HSE gives the (110) surface of Sc2InAlN4 (space group P4mm) (4.5 Å film) an ionization energy of 4.4 eV.
HSE06+D3 predicts that a 2D form of Ga₂SeS (space group Cm) (1-layer-thick film) has a cleavage energy Ecl of 0.2 J m-2.
GGA-PBEsol gives Cd(Cu) in elpasolite Rb₂NaCuF₆ (1/4 substitution) a substitution energy of 0.0 eV.
GGA-PBEsol gives a (100)-oriented surface of V₅Al₃ (space group I4̄m2) (7.4 Å slab) a workfunction of 4.6 eV.
GGA-PBEsol predicts that a (010)-oriented surface of ZrPtGe (space group Pnma) (4.0 Å slab) has a γ_surf of 1.9 J m-2.
GGA-PBEsol gives MgHf₄Zr₅ (space group P4/mmm) a min. optical phonon freq. at Γ (imag. as negative) of 32.95 1/cm.
r²SCAN predicts that the (11-20) surface of LaPtBi (space group P63mc) (4.7 Å film) has a computed smallest direct gap of 0.335 eV.
r2SCAN+rVV10 predicts that Sn(Bi) in YZrBi (space group I4/mmm) (1/10 substitution) has a substitution energy of 0.0 eV.
HLE17 predicts that a (001)-oriented surface of Hf₂TiO₆ (space group P4₂/mnm) (14.0 Å slab) has an ionization energy of 6.0 eV.
GGA-PBEsol predicts that MgY₂Pd₃Al₄ (space group P4̄m2) has a density of states N(E) averaged over approximately EF ± 0.4 eV of 0.594 states/eV per atom.
MS-PBEl predicts that Lu(Pd) (site 1 of 2) in TiAl3-type Pd₃In (16.7% Lu substitution) has a density of states N(E) averaged over approximately EF ± 0.4 eV of 0.390 states/eV per atom.
r2SCAN+rVV10 predicts that neutral Co(B) in TlCoB₂O₆ (space group R3̄) (vs. pure elements, 30 atoms/cell) (remark: doubtful: it includes the strain energy of another functional's geometry) has a formation energy E_f of 3.6 eV.
HSE predicts that the (10-10) surface of MgSc2Hf (space group R-3m) (5.5 Å film) has a workfunction of 3.5 eV.
r²SCAN predicts that a (112̄0)-oriented surface of Co₃Ni (space group R3̄m) (4.9 Å slab) has a γ_surf of 2.6 J m-2.
WC gives Cd substituting for Cu (site 1 of 2) in Cu2NiSnO4 (space group P2/m) (1 in 8) (remark: doubtful: the moment doesn't fit the electron count, so bands are partly filled on this k-mesh) a computed E_gap (HOMO-LUMO) of 0.000 eV.
WC predicts that a (110)-oriented surface of Rb₅Cl₄I (space group I4/mmm) (10.1 Å slab) has a γ_surf of 0.1 J m-2.
HSE gives Nb₃MoCu₂Al₆ (space group P3m1) (remark: doubtful: it includes the strain energy of another functional's geometry) an enthalpy of mixing ΔH_mix from the P63/mmc end members Nb₂CuAl₃ and Mo₂CuAl₃ of -11.91 meV atom⁻¹.
optB86b-vdW predicts that a 2D form of HfSn₂S₄Se₂ (space group C2/m) (layer count 2) has an ionization energy of 6.1 eV.
SevenNet-l3i5 (machine-learned potential) predicts that MgCd₄Zn₃S₈ (space group Cm) has a VRH shear modulus G of 18.67 GPa, a Young's modulus E in the Hill approximation of 50.58 GPa and a ν_VRH of 0.354.
GGA-PBEsol predicts that Ti3Mo3Ge2Si (space group P-62m) (remark: without LO-TO splitting) has a top zone-centre optical mode of 456 1/cm.
HSE03 predicts that a (010)-oriented surface of Au₃In₂Sn (space group P2₁/m) (5.8 Å slab) has a computed Eg of 0.0 eV.
r2SCAN+SOC predicts that Cu₂Sn (space group P4/nmm) (remark: doubtful) has a density of states N(E) averaged over approximately EF ± 0.4 eV of 0.305 states/eV per atom.
r²SCAN gives a (112̄0)-oriented surface of IrB₃ (space group P6₃/mmc) (5.8 Å slab) (remark: doubtful) a density of states N(E) averaged over approximately EF ± 0.2 eV of 0.311 states/eV per atom.
r2SCAN+D3(BJ) gives the (11-20) surface of BaSrPdAl (space group R3m) (11.0 Å film) a γ_surf of 0.7 J m-2.